Computed values

gaseous Ca(O2CH)2⁻, doublet, anion of: bis(formato)calcium
functional: ωB97X-D3(BJ)
Hirshfeld charge on Ca: 0.07 e
Hirshfeld charge on each formato ligand: -0.54 e
Hirshfeld spin population ρ_spin(Ca): 0.93
Hirshfeld spin population on each formato ligand: 0.03